DFT results

transition-state theory on optB88-vdW//r²SCAN+rVV10 run on clean Cu(111), H2O adsorbed on a full inhibitor layer of iodoethane (bound by EtI → C2H5* + I*; 2.7 per nm²), at a gas pressure of 10 Pa, in a 1.48 nm² simulation cell (remark: r2SCAN+rVV10 missed its lab check on layers' densities and losses) finished: log10 of the equilibrium fractional coverage by the intact molecule, ignoring reactions (250 °C) = -11.6
r²SCAN run on Al3Nb (space group I4/mmm), Nb on Al's site paired with interstitial Al, lowest such form found, D022 structure finished: relaxation volume (108-site supercell) = 27.7 Å³
r²SCAN run on 4H-carborundum, C self-interstitial neighboring the C self-interstitial, 4H polytype, charge 0, Cs symmetry, local vibrational mode: the 7th highest of 7, mostly of atoms other than the defect's C and C, in a phonon gap finished: share of the mode's kinetic energy (on the other of the defect's two C) = 0.03
ωB97M-V//r²SCAN+rVV10 run on β-Si3N4(0001) surface with OH and NH densities of 6.0 and 6.0 nm⁻², respectively, reaction O-H* + HfCp(NMe2)3 → O-Hf(NMe2)3* + CpH (HfCp(NMe2)3 = (cyclopentadienyl)tris(dimethylamido)hafnium), slab cell with a surface area of 1.50 nm² (remark: not checked against measurements; the gaseous product is hardly bound there; the slab has a lower form) finished: reaction energy (from the separated reactants to the adsorbed products) = -0.29 eV
HSE06 on r²SCAN+rVV10 geometries run on substitutional N_O defect at the (010) 180° domain wall of Pca2_1 HfO2, with the tetragonal pattern reversed and the polar layers in register, which is locally Pbca, at +1% biaxial strain across the polar axis, charge -1, defect at (0.25, 0.25, 0.25) of the non-polar parent's cell, 4-fold O site, one defect per 53 Å² of wall, wall moving with oxygen crossing the cation plane (remark: not checked against measurements; uncorrected for its images' field, which can attract the wall) finished: barrier for the wall to step through the defect (easier direction) = 0.990 eV, barrier for the wall to step through the defect (harder direction) = 1.016 eV, highest overall climb for the wall to pass the defect (easier direction) = 1.063 eV, highest overall climb for the wall to pass the defect (harder direction) = 1.091 eV
rev-vdW-DF2//r²SCAN+rVV10 run on Ge(111), with one H on each top Ge atom, etch step (*Ge)SiI3 + HF(g) + H2O(g) → *GeH + H2O(g) + SiI3F(g) (HF breaking the last Si-Ge back bond, with H2O as the proton's relay), 1.25 nm² cell (remark: not checked against measurements) finished: co-adsorption energy of both molecules before reaction (negative if bound) = -0.79 eV, reaction energy (from the separated reactants to the separated products) = -0.42 eV, reaction energy (from the separated reactants to the adsorbed products, before desorption) = -0.97 eV, desorption energy of both gaseous products = 0.54 eV
HSE06 run on monoclinic hafnium(IV) oxide (space group P21/c), substitutional F on the O site neighboring the F interstitial, charge +1, spin 1/2, on the O site with 3 Hf at a mean 2.08 Å, about C1 symmetry, nucleus: Hf with 6 O at 2.04 to 2.22 Å and 2 F at 2.22 to 2.43 Å, 2.21 Å from the atom with the most spin (remark: a lower, rearranged state exists) finished: net spin on the atom (in its Voronoi cell) = -0.003 electrons, net d spin on the atom (in its PAW sphere) = -0.003 electrons
rev-vdW-DF2 run on Co(CO) adsorbed on Si-terminated CoSi2(111) precovered with 16.1 Si per nm², 1.12 nm² cell finished: shortest bond from adsorbate Co to surface Si = 2.16 Å, Co-C bond length within the adsorbate = 1.77 Å, C-O bond length within the adsorbate = 1.16 Å
transition-state theory with Eckart tunneling on r²SCAN-D4//ωB97X-D3(BJ) run on IrH(CO)4 + Al(CH3)3 → Ir(CH3)(CO)4 + AlH(CH3)2 (gas-phase ligand exchange) (remark: not checked against measurements) finished: log10 of the rate constant in cm³ molecule⁻¹ s⁻¹ (100 °C, high-pressure limit) = -39.5, log10 of the rate constant in cm³ molecule⁻¹ s⁻¹ (200 °C, high-pressure limit) = -34.3, log10 of the rate constant in cm³ molecule⁻¹ s⁻¹ (300 °C, high-pressure limit) = -30.8, log10 of the rate constant in cm³ molecule⁻¹ s⁻¹ (400 °C, high-pressure limit) = -28.4
r²SCAN ΔSCF on r²SCAN+rVV10 geometries run on amorphous SiO2 with 4.1 OH groups/nm², Ta atom (bonded to 5 F, and to O of the surface) of intact adsorbed TaF5, 0.69 nm⁻² coverage (remark: its lab check passed, but had no case like this; one small patch, and a learned potential made the glass; the surface is metastable, as it has a lower form; its calibration, in a metal, may not carry over; less sure for a transition metal in a compound) finished: core-level Ta 4f7/2 binding energy (from the vacuum level of the adsorbate-free surface, calibrated to one measured line) = 34.57 eV
rev-vdW-DF2 run on loss of one hydrogen atom from CH3* to give CH2* + H* on Mo(110) precovered with CH3 at 5.3 per nm², lateral cell area: 1.12 nm² (remark: this method missed its lab check on clean surfaces' barriers) finished: activation barrier from the adsorbed reactant = 0.51 eV, energy of the transition state less that on the clean surface, both relative to the gas = 0.61 eV
r²SCAN+rVV10 run on Si(100)-(2×1), with one F on each dimer atom, etch step (*Ge)(*Si)(*SiF)SiF + HF(g) → (*Ge)(*Si)SiF2 + *SiHF (HF breaking the Si-Si dimer bond; Ge in place of one of the site's Si neighbours), 1.18 nm² cell (remark: this method missed its lab check on barriers) finished: activation barrier (from the adsorbed state) = 1.56 eV, transition-state energy (relative to the separated reactants) = 1.14 eV, reverse barrier = 2.84 eV